CdZnSeS [#160] (wavelength: 405, thickness: 500, diameter: 20, bias: 1.2, gap: HSE06, bands: semilocal) was studied in a photodiode's simulation (drift-diffusion, with HSE06's gap and AMSET on r2SCAN's bands), where its QE at 405 nm equals 98 % and its saturation photocurrent per unit area equals 7027.2 A/cm².